r2SCAN gives substitutional indium on the zinc site (In_{Zn}) (site 2 of 4) in Mg2Zn4S5Se in No. 8 (1 in 12) (remark: doubtful: the moment doesn't fit the electron count, so bands are partly filled on this k-mesh) a net spin magnetisation per cell of 0.750 Bohr magnetons and a maximum spin magnetic moment on a single atom of 0.191 Bohr magnetons.
r2SCAN+D3(BJ)-ATM gives neutral zinc on the tellurium site (Zn_{Te}) (site 5 of 5) in Mg2Zn4SeTe5 in No. 156 (36-atom cell) (remark: doubtful) a net spin magnetisation per cell of 2 Bohr magnetons.
r2SCAN predicts that substitutional cadmium on the tungsten site (Cd_{W}) in huanzalaite (MgWO4) (1 in 4) has a net spin magnetisation per cell of 4 Bohr magnetons and a maximum spin magnetic moment on a single atom of 0.935 Bohr magnetons.
r2SCAN predicts that substitutional tellurium on the niobium site (Te_{Nb}) in ilmenite-type LiNbO3 in No. 148 (1 in 8) has a net spin magnetisation per cell of 1 Bohr magnetons and a maximum spin magnetic moment on a single atom of 0.142 Bohr magnetons.
PBEsol predicts that substitutional yttrium on the strontium site (Y_{Sr}) in Sr2MnCu3Ge4 in No. 21 (1 in 6) (remark: doubtful) has a net spin magnetisation per cell of 9.469 Bohr magnetons.
PBEsol gives a neutral vacancy on the fluorine sublattice (V_{F}) (site 3 of 3) in cryolite (Na3AlF6) (40-atom cell) a net spin magnetisation per cell of 1 Bohr magnetons and a maximum spin magnetic moment on a single atom of 0.051 Bohr magnetons.
WC gives substitutional tantalum on the titanium site (Ta_{Ti}) (site 2 of 3) in Li2Ti6O13 in No. 12 (1 in 12) a net spin magnetisation per cell of 1 Bohr magnetons and a maximum spin magnetic moment on a single atom of 0.217 Bohr magnetons.
r2SCAN+D3(BJ) predicts that substitutional tellurium (Te_{I}) (site 2 of 2) in I in No. 63 (1 in 32) has a net spin magnetisation per cell of 1 Bohr magnetons and a maximum spin magnetic moment on a single atom of 0.401 Bohr magnetons.
TASK gives substitutional vanadium on the germanium site in scheelite-type ZrGeO4 (1 in 8) a net spin magnetisation per cell of 0.998 Bohr magnetons and a maximum spin magnetic moment on a single atom of 1.041 Bohr magnetons.
vdW-DF-cx gives substitutional sulfur on the bromine site (S_{Br}) (site 1 of 3) in CsInBr3 in No. 2 (1 in 18) a net spin magnetisation per cell of 1 Bohr magnetons and a maximum spin magnetic moment on a single atom of 0.444 Bohr magnetons.
PBEsol predicts that substitutional cadmium on the silicon site (Cd_{Si}) in epsilon-CoSi (1 in 16) (remark: doubtful: the moment doesn't fit the electron count, so bands are partly filled on this k-mesh) has a net spin magnetisation per cell of 0.586 Bohr magnetons and a maximum spin magnetic moment on a single atom of 0.063 Bohr magnetons.
r2SCAN predicts that Mn substituting for Al in GaAlNP in Pmn21 (12.5% Mn) has a net spin magnetisation per cell of 4 Bohr magnetons and a maximum spin magnetic moment on a single atom of 3.421 Bohr magnetons.
r2SCAN gives substitutional copper on the nickel site (Cu_{Ni}) in MnPdNiAu in No. 119 (1 in 8) (remark: doubtful: a reported test of magnetic order or of stability may not show what is said of it) a net spin magnetisation per cell of 0.385 Bohr magnetons.
r2SCAN gives a neutral Zn-on-Te antisite in CaZnTeO5 in C2/c (32-atom cell) (remark: doubtful) a net spin magnetisation per cell of 2 Bohr magnetons.
r2SCAN+D4 predicts that neutral indium on the arsenic site (In_{As}) (site 2 of 4) in In5AlAs4Sb2 in No. 156 (36-atom cell) (remark: doubtful: the moment doesn't fit the electron count, so bands are partly filled on this k-mesh) has a net spin magnetisation per cell of 1.556 Bohr magnetons and a maximum spin magnetic moment on a single atom of 0.193 Bohr magnetons.
TASK gives a neutral vacancy on the phosphorus sublattice (V_{P}) (site 5 of 6) in Al7P6As in No. 160 (56-atom cell) (remark: doubtful) a net spin magnetisation per cell of 1 Bohr magnetons.